In3Ag5 (Pm) | DFT-PBEsol | volumetric mass density 9.707 g cm⁻³ | average nearest-neighbor distance ⟨d<sub>NN</sub>⟩ 2.856 Å | a-axis lattice constant 7.017 Å | b lattice parameter 3.057 Å | cell parameter along the c axis 7.073 Å | β (conventional cell) 94.79 deg
HfTi<sub>2</sub>VSe<sub>8</sub> (hafnium titanium vanadium selenide) (#3) | DFT-PBE | volumetric mass density 5.377 g cm⁻³ | average nearest-neighbor distance ⟨d<sub>NN</sub>⟩ 2.451 Å | a-axis lattice constant 6.571 Å | b lattice parameter 7.375 Å | cell parameter along the c axis 6.625 Å | β (conventional cell) 113.0 deg
fcc niobium metal | DFT-PBEsol | volumetric mass density 8.545 g cm⁻³ | average nearest-neighbor distance ⟨d<sub>NN</sub>⟩ 2.945 Å | a-axis lattice constant 4.164 Å | closest interatomic contact involving niobium 2.945 Å [expt.: Nb (bcc, Im-3m): density 8.6 g/cm³ (293 K)]
Sn3GeO8 (I-42m) | DFT-PBE | volumetric mass density 6.810 g cm⁻³ | average nearest-neighbor distance ⟨d<sub>NN</sub>⟩ 1.955 Å | a-axis lattice constant 5.005 Å | cell parameter along the c axis 10.84 Å | mean first-shell distance at the Sn site 2.132 Å